We ran r²SCAN+rVV10 on a single Ti adatom on Cu(110) under 1.5% of biaxial tension (remark: this method missed its lab check on metal adatoms; one such structure, met by chance) and found that its adsorption energy referenced to the free atom, for the incorporated or reconstructed state is -4.312 eV.